Simulation summary

Q: What does DD-PBE0 on HSE06 geometries give for the (Cl$_\text{O}$ + N$_\text{O}$) complex in corundum (Al$_{2}$O$_{3}$) (charge +1, spin 1/2, about C1 symmetry, nucleus: O with 4 Al at 1.86 to 1.98 Å, 2.71 Å from the atom with the most spin)?
A: The a$_{iso}$(¹⁷O) is -3.38 MHz, the ¹⁷O anisotropic HFCC A$_{aniso}$ (A∥ = A$_{iso}$ + 2A_aniso) is -2.63 MHz, the eQV_zz/h at the ¹⁷O nucleus is 2.38 MHz and the integrated spin magnetization in the atom's Voronoi volume is 0.013 electrons.

Q: What does HSE06 give for the (Ba$_\text{Hf}$ + V$_\text{O}$) complex in monoclinic HfO$_{2}$ (No. 14) (charge -3, spin 1/2, on the O site with 3 Hf at a mean 2.08 Å, about C1 symmetry, nucleus: O with 3 Hf at 2.06 to 2.11 Å, 3.69 Å from the atom with the most spin)?
A: The a$_{iso}$(¹⁷O) is -24.5 MHz, the ¹⁷O anisotropic HFCC A$_{aniso}$ (A∥ = A$_{iso}$ + 2A_aniso) is -4.23 MHz, the eQV_zz/h at the ¹⁷O nucleus is 1.35 MHz, the nuclear quadrupole coupling asymmetry η is 0.15, the integrated spin magnetization in the atom's Voronoi volume is 0.068 electrons and the site-projected net spin of s character (PAW sphere) is 0.003 electrons.